Simulation summary

Mg₂LaSi₂ in P4/mmm, tetragonal
functional: DFT-PBEsol
electronic density of states near the Fermi level (within about 0.4 eV): 0.345 states/eV per atom

Mo₃Al₈(100) surface in C2/m, monoclinic, 13.5 Å film
functional: DFT-r2SCAN
E_vac − EF: 4.08 eV

Ca₂VN₃ in Cmc2₁, orthorhombic, C at the N position (C_{N}) (4-fold site), 1 in 18
functional: DFT-PBEsol
net magnetic moment of the simulation cell (spin only): 1 Bohr magnetons
largest local magnetic moment (spin contribution): 0.309 Bohr magnetons

LaIrGe₂(001) surface in Cmcm, orthorhombic, 6.6 Å film
functional: DFT-HSE06
calculated band gap: 0.00 eV

SrPb₂F₆(001) surface in Immm, orthorhombic, 6.2 Å film
functional: DFT-PBEsol
surface energy γ: 0.32 J m⁻²

Sr2PdIn2 in C2/m
functional: DFT-r2SCAN
unit-cell edge length a: 11.95 Å
unit-cell parameter b: 4.518 Å
length of lattice vector c: 12.08 Å
crystallographic density Dx: 5.698 g cm⁻³
mean nearest-neighbour (NN) spacing: 2.998 Å
conventional unit cell angle β: 113.9 °

MgLa2GeO6 in R-3, Na substituting for La, 1 in 8
functional: WC
remark: doubtful: the moment doesn't fit the electron count, so bands are partly filled on this k-mesh
net magnetic moment of the simulation cell (spin only): 1.801 Bohr magnetons
largest local magnetic moment (spin contribution): 0.129 Bohr magnetons

Ca2Al2O5 in Ima2, Pd substituting for Ca, 12.5% Pd
functional: PBEsol+DMFT
largest lasting magnetic moment of any d shell in the paramagnetic regime: 1.690 Bohr magnetons
largest instantaneous d-shell magnetic moment: 1.765 Bohr magnetons